Simulation summary

Compound, Symmetry, Theory, Remark, Excess enthalpy over a mechanical mixture of Fm-3m Hf2MnIr and Fm-3m Hf2MnNi [meV/atom]
Hf6Mn3NiIr2, No. 71, mBEEF, doubtful: it includes the strain energy of another functional's geometry, -0.767